Simulation summary

zinc blende CdSe, (110) face, 10.8 Å thin film by r2SCAN meta-GGA => electron affinity 4.31 eV; vs lab value: CdSe (wurtzite, P63mc): electron affinity = 4.95 eV (300 K)
ZnTe (space group P63mc), (10-10) surface, 3.7 Å film by DFT-LDA => electron affinity 3.72 eV; vs lab value: ZnTe (F-43m): electron affinity = 3.5 eV (approximate value)
Cs2BaCd2Se4 (space group C2/m, no. 12), (010) face, 6.7 Å thin film by r2SCAN meta-GGA => electron affinity 2.53 eV
Mg2Pb2SnS5 (space group R-3m, no. 166), (11-20) face, 3.9 Å thin film by r2SCAN meta-GGA => electron affinity 2.90 eV
Y2Cu2O5 (space group C2/m), (010) surface, 5.8 Å film by r2SCAN meta-GGA => electron affinity 4.11 eV
Rb2UO4 (space group I4/mmm), (100) surface, 4.3 Å film by DFT (PBEsol) => electron affinity 1.95 eV
HgGeSe (space group Pmn21, no. 31), (100) face, 9.7 Å thin film by HLE17 => electron affinity 4.91 eV
Sr2OTe (space group Cmcm), (110) surface, 8.1 Å film by DFT (PBEsol) => electron affinity 2.11 eV
SrGeTeO6 (space group P312, no. 149), (11-20) face, 7.6 Å thin film by HSE06 hybrid DFT => electron affinity 4.38 eV
VPt3S4Se4, sheet by BLYP (remark: doubtful) => electron affinity 4.87 eV
Al2S2Se (space group C2/m, no. 12), isolated sheet, thickness of 2 layers by HISS => electron affinity 3.34 eV
BaAl2Te4 (space group P4/nbm, no. 125), (101) face, 13.1 Å thin film by N12 => electron affinity 3.20 eV
BaO3 (space group Aea2, no. 41), (010) face, 10.7 Å thin film by HSEsol+SOC => electron affinity 1.03 eV
CaHfO3 (space group R-3, no. 148), (10-11) face, 9.1 Å thin film by HSEsol => electron affinity 1.25 eV
MgHgTe2 (space group Pmn21), (100) surface, 9.2 Å film by WC => electron affinity 3.70 eV
ordered Hf0.5Ti0.5Se2 (space group Imma, no. 74), (110) face, 5.2 Å thin film by vdW-DF-cx => electron affinity 4.75 eV
HfSSe (space group C2/c, no. 15), isolated sheet, thickness of 2 layers by r2SCAN+D3(BJ) => electron affinity 5.02 eV
Cd2HgSSe2 (space group Cmc21, no. 36), (110) face, 12.8 Å thin film by HISS+SOC => electron affinity 4.33 eV
tetragonal CsAgCl2, (100) face, 9.9 Å thin film by HSE06 hybrid DFT => electron affinity 2.42 eV
KGaH2 (space group Cmcm, no. 63), (001) face, 9.0 Å thin film by DFT-LDA => electron affinity 2.14 eV
Pb4SnS5 (space group R-3m, no. 166), (11-20) face, 4.2 Å thin film by HSE06 hybrid DFT => electron affinity 2.91 eV
Ga3N2P (space group Imm2, no. 44), (100) face, 10.2 Å thin film by DFT (PBEsol) => electron affinity 4.04 eV
CaY2Se4 (space group Imma, no. 74), (110) face, 8.7 Å thin film by r2SCAN meta-GGA => electron affinity 3.34 eV
SrO2, (100)-oriented film, about 10 Å thick, with sulfur in place of the outermost oxygen by rMS-RPBEl => electron affinity 2.64 eV
In3GaP3Sb (space group Amm2, no. 38), (010) face, 8.4 Å thin film by DFT (PBEsol) => electron affinity 4.24 eV
Rb2NaCrF6 (space group Fm-3m), (110) surface, 11.9 Å film by DFT (PBEsol) => electron affinity 2.66 eV
Si2GeSn (space group Ama2), (100) surface, 6.0 Å film, hydrogen-capped by HSE06 hybrid DFT => electron affinity 3.18 eV
LaAuS2 (space group C2/m, no. 12), (010) face, 11.5 Å thin film by mTASK => electron affinity 2.44 eV
K2LiGaAs2 (space group Cmce, no. 64), (110) face, 14.4 Å thin film by GAM => electron affinity 2.45 eV
In5PAs3Sb (space group Imm2, no. 44), (010) face, 8.7 Å thin film by HSEsol => electron affinity 3.89 eV
AlCl3 (space group R-3, no. 148), isolated sheet, thickness 1 layer by optB88-vdW => electron affinity 2.53 eV
Ag2CdSiS4 (space group I-42m, no. 121), (100) face, 11.0 Å thin film by r2SCAN meta-GGA => electron affinity 4.92 eV